Calculated properties

formula & symmetry & system & theory & remark & axial ⁹¹Zr hyperfine coupling b (A∥ = a + 2b) [MHz] \\
\hline
monoclinic zirconia & P21/c, no. 14 & Cu-for-Zr substitution, charge 0, spin 1/2, about C1 symmetry, nucleus: Zr with 7 O at 2.08 to 2.18 Å, 2.08 Å from the atom with the most spin & r2SCAN on HSE06 geometries & hardly checked against measurements for such a metal; the isotropic part lacks core polarization; in a test radical the isotropic part was over 25% off the all-electron value & -0.50 \\
ordered Hf0.5Zr0.5O2 & Pc, no. 7 & Cu-for-Hf substitution, polar orthorhombic phase, Hf and Zr in alternate (001) planes, charge +2, spin 3/2, about C1 symmetry, nucleus: Zr with 7 O at 2.02 to 2.27 Å, 4.8 Å from the atom with the most spin & r2SCAN on HSE06 geometries & hardly checked against measurements for such a metal; a lower, rearranged state exists; the isotropic part lacks core polarization; in a test radical the isotropic part was over 25% off the all-electron value & -0.14 \\